SrCa2RhO6 (P21/c, No. 14) by r2SCAN => electron density of states mass 6.9 m_e, effective density of conduction states at 300 K 4.5e+20 per cm³, distance to the next conduction band of its spin 0.00 eV, hole mass 17 m_e, hole density of states mass 16 m_e, effective density of valence states at 300 K 1.7e+21 per cm³